DFT results

At the MACE-MPA-0+D3(BJ) (machine-learned potential) level, cubic NaTaO<sub>3</sub> shows a ΔE relative to Fd-3m of -97.85 meV per atom.
According to r²SCAN, fluorite-type SnO2 [Fm-3m] has a ΔE relative to Fd-3m of 7.86 meV per atom.